Q: What does r2SCAN+rVV10 shifted to the HSE06 gap give for CrInSe₃ (Pnma)?
A: The long-wavelength refractive index is 2.79, the high-frequency dielectric constant ε∞ is 7.80, the n at 589 nm is 3.45, the birefringence Δn at long wavelengths is 0.095, the birefringence Δn at 589 nm is 0.331 and the direct optical absorption onset E_onset at 1 μm⁻¹ is 2.06 eV.

Task: estimate the r2SCAN+rVV10 shifted to the HSE06 gap result for PaSc₂Rb₂Te₆ (C2/m).
Answer: long-wavelength refractive index 2.40, high-frequency dielectric constant ε∞ 5.78, n at 589 nm 2.67, birefringence Δn at long wavelengths 0.245, birefringence Δn at 589 nm 0.448 and direct optical absorption onset E_onset at 1 μm⁻¹ 2.07 eV

Task: estimate the r2SCAN+U shifted to the HSE06 gap result for PaInMn₂O₆ (R3).
Answer: long-wavelength refractive index 2.03, high-frequency dielectric constant ε∞ 4.12, n at 589 nm 2.08, birefringence Δn at long wavelengths 0.033, birefringence Δn at 589 nm 0.037 and νd 29

Q: What does r2SCAN+rVV10 shifted to the HSE06 gap give for Sr₂Cs₃I₂Cl₅ (I4/mmm)?
A: The long-wavelength refractive index is 1.68, the high-frequency dielectric constant ε∞ is 2.84, the n at 589 nm is 1.71, the birefringence Δn at long wavelengths is 0.017, the birefringence Δn at 589 nm is 0.019 and the νd is 35.

Q: What does r2SCAN shifted to the HSE06 gap give for CuEr₂Ge₄O₁₂ (P1̄)?
A: The long-wavelength refractive index is 1.74, the high-frequency dielectric constant ε∞ is 3.02, the n at 589 nm is 1.76, the birefringence Δn at long wavelengths is 0.065, the birefringence Δn at 589 nm is 0.070 and the νd is 57.

Q: What does r2SCAN+rVV10 shifted to the HSE06 gap give for CsLaSnSe3 (P21/m)?
A: The long-wavelength refractive index is 2.52, the high-frequency dielectric constant ε∞ is 6.35, the n at 589 nm is 2.95, the birefringence Δn at long wavelengths is 0.418, the birefringence Δn at 589 nm is 1.294 and the direct optical absorption onset E_onset at 1 μm⁻¹ is 1.62 eV.

Task: estimate the r2SCAN+U shifted to the HSE06 gap result for CrLuO₃ (Pnma).
Answer: long-wavelength refractive index 2.12, high-frequency dielectric constant ε∞ 4.49, n at 589 nm 2.16, birefringence Δn at long wavelengths 0.038, birefringence Δn at 589 nm 0.041 and νd 38

Task: estimate the r2SCAN+U+rVV10 shifted to the HSE06 gap result for MnAg₂BaBr₈ (P1̄).
Answer: long-wavelength refractive index 2.79, high-frequency dielectric constant ε∞ 7.79, n at 589 nm 1.84, birefringence Δn at long wavelengths 1.555, birefringence Δn at 589 nm 1.471 and direct optical absorption onset E_onset at 1 μm⁻¹ 1.04 eV

Q: What does r2SCAN+U shifted to the HSE06 gap give for CsPbMoF6 (Imma)?
A: The long-wavelength refractive index is 1.65, the high-frequency dielectric constant ε∞ is 2.71, the n at 589 nm is 1.67, the birefringence Δn at long wavelengths is 0.030, the birefringence Δn at 589 nm is 0.035 and the νd is 34.

Task: estimate the r2SCAN+rVV10 shifted to the HSE06 gap result for C15H16F3NO4 (P-1).
Answer: long-wavelength refractive index 1.71, high-frequency dielectric constant ε∞ 2.94, n at 589 nm 1.78, birefringence Δn at long wavelengths 0.430, birefringence Δn at 589 nm 0.539 and νd 13

Task: estimate the r2SCAN+rVV10 shifted to the HSE06 gap result for RbLiPb2Br6 (R3).
Answer: long-wavelength refractive index 2.03, high-frequency dielectric constant ε∞ 4.14, n at 589 nm 2.14, birefringence Δn at long wavelengths 0.005, birefringence Δn at 589 nm 0.002 and νd 13

Task: estimate the r2SCAN+U shifted to the HSE06 gap result for BiMn₃B₄O₁₂ (C2).
Answer: long-wavelength refractive index 2.01, high-frequency dielectric constant ε∞ 4.06, n at 589 nm 2.08, birefringence Δn at long wavelengths 0.270, birefringence Δn at 589 nm 0.313 and νd 19

Q: What does r2SCAN shifted to the HSE06 gap + spin-orbit coupling give for Bi2Cu2ZrO4S2 (I4/mmm)?
A: The long-wavelength refractive index is 3.12, the high-frequency dielectric constant ε∞ is 9.72, the n at 589 nm is 4.19, the birefringence Δn at long wavelengths is 0.035, the birefringence Δn at 589 nm is 0.538 and the direct optical absorption onset E_onset at 1 μm⁻¹ is 1.42 eV.

Task: estimate the r2SCAN shifted to the HSE06 gap + spin-orbit coupling result for Pb₂Cs₃Cl₇ (I4/mmm).
Answer: long-wavelength refractive index 1.89, high-frequency dielectric constant ε∞ 3.55, n at 589 nm 2.08, birefringence Δn at long wavelengths 0.043, birefringence Δn at 589 nm 0.177 and direct optical absorption onset E_onset at 1 μm⁻¹ 2.08 eV

Task: estimate the r2SCAN+rVV10 shifted to the HSE06 gap result for AmBr₂F (Cm).
Answer: long-wavelength refractive index 1.93, high-frequency dielectric constant ε∞ 3.73, n at 589 nm 2.02, birefringence Δn at long wavelengths 0.037, birefringence Δn at 589 nm 0.084 and direct optical absorption onset E_onset at 1 μm⁻¹ 2.55 eV

Q: What does r2SCAN+rVV10 shifted to the HSE06 gap give for Tc₂AuTlO₈ (C2/m)?
A: The long-wavelength refractive index is 2.51, the high-frequency dielectric constant ε∞ is 6.31, the n at 589 nm is 3.53, the birefringence Δn at long wavelengths is 0.405, the birefringence Δn at 589 nm is 2.351 and the direct optical absorption onset E_onset at 1 μm⁻¹ is 1.65 eV.

Q: What does r2SCAN+rVV10 shifted to the HSE06 gap give for HgRb₂Se (Fm3̄m)?
A: The long-wavelength refractive index is 2.36, the high-frequency dielectric constant ε∞ is 5.58, the n at 589 nm is 2.71, the νd is 3.7, the direct optical absorption onset E_onset at 1 μm⁻¹ is 2.82 eV and the calculated E_onset − Eg is 0.17 eV.

Task: estimate the r2SCAN+U shifted to the HSE06 gap result for TiS₂O₆ (P2₁/c).
Answer: long-wavelength refractive index 2.01, high-frequency dielectric constant ε∞ 4.05, n at 589 nm 2.11, birefringence Δn at long wavelengths 0.209, birefringence Δn at 589 nm 0.252 and νd 12

Q: What does r2SCAN+U shifted to the HSE06 gap give for WCr₂MnO₈ (Cmmm)?
A: The long-wavelength refractive index is 2.60, the high-frequency dielectric constant ε∞ is 6.73, the n at 589 nm is 3.18, the birefringence Δn at long wavelengths is 0.312, the birefringence Δn at 589 nm is 0.677 and the direct optical absorption onset E_onset at 1 μm⁻¹ is 2.01 eV.

Q: What does r2SCAN shifted to the HSE06 gap give for In₂Na₂SiS₆ (Cc)?
A: The long-wavelength refractive index is 2.09, the high-frequency dielectric constant ε∞ is 4.37, the n at 589 nm is 2.17, the birefringence Δn at long wavelengths is 0.051, the birefringence Δn at 589 nm is 0.063 and the νd is 18.

Task: estimate the r2SCAN shifted to the HSE06 gap result for RhBiF₆ (R3̄).
Answer: long-wavelength refractive index 1.75, high-frequency dielectric constant ε∞ 3.06, n at 589 nm 1.78, birefringence Δn at long wavelengths 0.035, birefringence Δn at 589 nm 0.040 and νd 29

Task: estimate the r2SCAN shifted to the HSE06 gap + spin-orbit coupling result for BeTe (R3̄m).
Answer: long-wavelength refractive index 2.58, high-frequency dielectric constant ε∞ 6.65, n at 589 nm 2.72, birefringence Δn at long wavelengths 0.048, birefringence Δn at 589 nm 0.064 and direct optical absorption onset E_onset at 1 μm⁻¹ 3.74 eV
As measured, BeTe (F-43m) has a refractive index of 2.65 (at 589 nm). As measured, BeTe (zinc blende, F-43m) has an electronic permittivity of 7 (298 K, infrared reflection).

Task: estimate the r2SCAN+rVV10 shifted to the HSE06 gap result for SmCsGeSe₄ (P2₁2₁2₁).
Answer: long-wavelength refractive index 2.37, high-frequency dielectric constant ε∞ 5.62, n at 589 nm 2.53, birefringence Δn at long wavelengths 0.117, birefringence Δn at 589 nm 0.172 and direct optical absorption onset E_onset at 1 μm⁻¹ 2.75 eV

Task: estimate the r2SCAN shifted to the HSE06 gap result for Ru₂CaSr₃O₉ (P2₁/c).
Answer: long-wavelength refractive index 2.35, high-frequency dielectric constant ε∞ 5.50, n at 589 nm 2.55, birefringence Δn at long wavelengths 0.006, birefringence Δn at 589 nm 0.024 and direct optical absorption onset E_onset at 1 μm⁻¹ 2.76 eV

Q: What does r2SCAN+U shifted to the HSE06 gap give for Mn₂SrRb₃F₉ (P3̄m1)?
A: The long-wavelength refractive index is 1.47, the high-frequency dielectric constant ε∞ is 2.17, the n at 589 nm is 1.48, the birefringence Δn at long wavelengths is 0.001, the birefringence Δn at 589 nm is 0.001 and the νd is 83.

Q: What does r2SCAN shifted to the HSE06 gap give for BiIrP (P2₁/c)?
A: The long-wavelength refractive index is 5.03, the high-frequency dielectric constant ε∞ is 25.3, the n at 589 nm is 4.77, the birefringence Δn at long wavelengths is 0.797, the birefringence Δn at 589 nm is 0.951 and the direct optical absorption onset E_onset at 1 μm⁻¹ is 0.69 eV.

Task: estimate the r2SCAN+U shifted to the HSE06 gap result for FeMnLa₂O₆ (P1̄).
Answer: long-wavelength refractive index 2.62, high-frequency dielectric constant ε∞ 6.86, n at 589 nm 3.68, birefringence Δn at long wavelengths 0.035, birefringence Δn at 589 nm 0.292 and direct optical absorption onset E_onset at 1 μm⁻¹ 2.14 eV

Task: estimate the r2SCAN shifted to the HSE06 gap result for LaTeF (P6̄m2).
Answer: long-wavelength refractive index 2.62, high-frequency dielectric constant ε∞ 6.87, n at 589 nm 2.87, birefringence Δn at long wavelengths 0.178, birefringence Δn at 589 nm 0.341 and direct optical absorption onset E_onset at 1 μm⁻¹ 1.45 eV

Q: What does r2SCAN shifted to the HSE06 gap + spin-orbit coupling give for Na5I4Br (I4/mmm)?
A: The long-wavelength refractive index is 1.82, the high-frequency dielectric constant ε∞ is 3.31, the n at 589 nm is 1.87, the birefringence Δn at long wavelengths is 0.001, the birefringence Δn at 589 nm is 0.001 and the νd is 26.

Task: estimate the r2SCAN shifted to the HSE06 gap result for Mg₅B₃O₉F (Pnma).
Answer: long-wavelength refractive index 1.61, high-frequency dielectric constant ε∞ 2.59, n at 589 nm 1.62, birefringence Δn at long wavelengths 0.025, birefringence Δn at 589 nm 0.025 and νd 83

Task: estimate the r2SCAN+U shifted to the HSE06 gap result for CoSO4 (Pnma).
Answer: long-wavelength refractive index 1.71, high-frequency dielectric constant ε∞ 2.92, n at 589 nm 1.73, birefringence Δn at long wavelengths 0.013, birefringence Δn at 589 nm 0.013 and νd 57

Q: What does r2SCAN shifted to the HSE06 gap give for MgPuO4 (P21/c)?
A: The long-wavelength refractive index is 2.24, the high-frequency dielectric constant ε∞ is 5.02, the n at 589 nm is 2.45, the birefringence Δn at long wavelengths is 0.150, the birefringence Δn at 589 nm is 0.325 and the direct optical absorption onset E_onset at 1 μm⁻¹ is 2.34 eV.